First-principles data

Within r²SCAN+rVV10, C12H8CuN5S2 (P-1) is found to have an elastic constant (C45) of -1.1 GPa, an elastic constant (C46) of -0.1 GPa and an elastic constant (C56) of 1.8 GPa.

Within r²SCAN, monoclinic Mg2O(SO4) (C2/m) is found to have an elastic constant (C46) of 20.2 GPa.

Within r²SCAN, tetragonal CaRuRhAs2 (I-4m2) is found to have an elastic constant (C11) of 199 GPa, an elastic constant (C12) of 91.4 GPa, an elastic constant (C13) of 55.6 GPa, an elastic constant (C33) of 61.5 GPa, an elastic constant (C44) of 14.3 GPa and an elastic constant (C66) of 94.9 GPa.

monoclinic In2(BF4)F (Cm) was studied in r²SCAN+rVV10, where its elastic constant (C11) equals 93.7 GPa, its elastic constant (C12) equals 12.3 GPa, its elastic constant (C13) equals 0.1 GPa, its elastic constant (C22) equals 41.2 GPa, its elastic constant (C23) equals 24.7 GPa and its elastic constant (C33) equals 57.9 GPa.

half-Heusler HfCoAs was studied in r²SCAN, where its elastic constant (C11) equals 301 GPa, its elastic constant (C12) equals 106 GPa and its elastic constant (C44) equals 90.0 GPa.

hexagonal LaMgCu (P-62m) was studied in r²SCAN, where its elastic constant (C11) equals 66.7 GPa, its elastic constant (C12) equals 35.8 GPa, its elastic constant (C13) equals 46.4 GPa, its elastic constant (C33) equals 61.1 GPa and its elastic constant (C44) equals 25.2 GPa.

Ti3TaC4 (Cmmm) was studied in r²SCAN, where its elastic constant (C11) equals 564 GPa, its elastic constant (C12) equals 133 GPa, its elastic constant (C13) equals 144 GPa, its elastic constant (C22) equals 587 GPa, its elastic constant (C23) equals 132 GPa and its elastic constant (C33) equals 571 GPa.

triclinic C16H10Br2F4N6O2 (P-1) was studied in r²SCAN+rVV10, where its elastic constant (C24) equals 3.5 GPa, its elastic constant (C25) equals -0.7 GPa, its elastic constant (C26) equals -3.3 GPa, its elastic constant (C34) equals 1.4 GPa, its elastic constant (C35) equals -9.1 GPa and its elastic constant (C36) equals 0.3 GPa.

Within r²SCAN, VPtB (Cmcm) is found to have an elastic constant (C11) of 308 GPa, an elastic constant (C12) of 255 GPa, an elastic constant (C13) of 206 GPa, an elastic constant (C22) of 316 GPa, an elastic constant (C23) of 225 GPa and an elastic constant (C33) of 344 GPa.

Within r²SCAN, tetragonal MnPdPt2 (P4/mmm) is found to have an elastic constant (C11) of 276 GPa, an elastic constant (C12) of 180 GPa, an elastic constant (C13) of 161 GPa, an elastic constant (C33) of 261 GPa, an elastic constant (C44) of 103 GPa and an elastic constant (C66) of 119 GPa.

Within r²SCAN+rVV10, triclinic Pt2VS6 (P-1) is found to have an elastic constant (C11) of 39.7 GPa, an elastic constant (C12) of 27.1 GPa, an elastic constant (C13) of 20.1 GPa, an elastic constant (C22) of 132 GPa, an elastic constant (C23) of 38.4 GPa and an elastic constant (C33) of 141 GPa.

Within r²SCAN+U, V2(PO4)3 (P21/c) is found to have an elastic constant (C11) of 128 GPa, an elastic constant (C12) of 47.3 GPa, an elastic constant (C13) of 1.9 GPa, an elastic constant (C22) of 183 GPa, an elastic constant (C23) of 41.0 GPa and an elastic constant (C33) of 126 GPa.

Within r²SCAN, alpha-terbium metaborate is found to have an elastic constant (C11) of 213 GPa, an elastic constant (C12) of 60.4 GPa, an elastic constant (C13) of 119 GPa, an elastic constant (C22) of 214 GPa, an elastic constant (C23) of 139 GPa and an elastic constant (C33) of 245 GPa.

orthorhombic Ca3Mg2In9 (Immm) was studied in r²SCAN, where its elastic constant (C44) equals 21.9 GPa, its elastic constant (C55) equals 20.1 GPa and its elastic constant (C66) equals 16.3 GPa.

Within r²SCAN, monoclinic Y2Ag7Al3 (P2/m) is found to have an elastic constant (C44) of 38.8 GPa, an elastic constant (C55) of 44.0 GPa, an elastic constant (C66) of 40.3 GPa, an elastic constant (C15) of 0.2 GPa, an elastic constant (C25) of -3.5 GPa and an elastic constant (C35) of 3.9 GPa.

Within r²SCAN, orthorhombic ErCoSi2 (Cmcm) is found to have an elastic constant (C11) of 203 GPa, an elastic constant (C12) of 93.1 GPa, an elastic constant (C13) of 72.7 GPa, an elastic constant (C22) of 231 GPa, an elastic constant (C23) of 123 GPa and an elastic constant (C33) of 238 GPa.